[RPBE on rescaled r²SCAN geometries] Nb4N3 in I4/mmm: energy of formation = -0.8 eV/atom